At the DFT-r2SCAN level, Sr3FeN3 (space group Cmcm) shows a mean electron effective mass of 3.10 m_e.
At the r²SCAN+rVV10 level, PtSnTe4 (space group P2/m) shows a bulk modulus of 39 GPa.
At the DFT-r2SCAN level, C40 niobium digermanide shows a mean interband ε2 from 800 to 2500 nm of 24.
According to DFT-r2SCAN, Pd5PtSn2 (space group Pbam) has an absorption of a small sphere in water (400 to 700 nm) of 12 μm²/μm³ and an absorption of a small sphere in water (700 to 1350 nm) of 2.4 μm²/μm³.